According to HSE06 on r²SCAN geometries, cleavage through a sheet of Bi on Si sites in the (100) plane of elemental silicon in No. 227 (Bi areal density 1.69 nm⁻², i.e. 1 per 4 in-plane primitive cells, uncharged cell, interlayer spacing 1.36 Å at the cut) (remark: not checked against measurements) has a change in the relaxed work of separation per Bi atom (its segregation energy from the crystal to the new surface, negative if it embrittles) of -2.56 eV, a relative change in the relaxed work of separation (from the pure crystal's) of -24.1 % and a relaxed work of separation (both faces together) of 2.18 J/m².